Calculations on interstitial Ti in Si (charge +1, spin 3/2, about Td symmetry, nucleus: Si with 4 Si at 2.33 to 2.36 Å, 4.8 Å from the atom with the most spin, mean of 4 alike) with DD-PBE0 on HSE06 geometries (remark: the isotropic part lacks core polarization) yield a Si-29 contact hyperfine constant of -8.88 MHz and an anisotropic part b of the silicon-29 hyperfine interaction (where A∥ = a + 2b) of -0.34 MHz.